Calculated properties

Formula; Symmetry; Theory; Density ρ [g/cc]; Energy relative to the most stable decomposition products [meV atom⁻¹]; Cohesive energy E_c [eV atom⁻¹]; Total density of states (TDOS) at E_F [per eV per atom]
Ba2Pd6Si; R-3m; DFT (r2SCAN); 8.80; 42; 4.33; 0.23